First-principles data

We ran DFT (r2SCAN) on monoclinic Ge2 Sb1 Se2 Te1 (Pm) (remark: doubtful: it includes the strain energy of another functional's geometry) and found that its excess enthalpy over a mechanical mixture of P21/m Ge2SbSe3 and P21/m Ge2SbTe3 is 14.64 meV/atom.